Simulation summary

Pt-Ga-Al compound Pt4GaAl3 (space group R3) | DFT-r2SCAN | mean atomic volume 14.6 Å³ per atom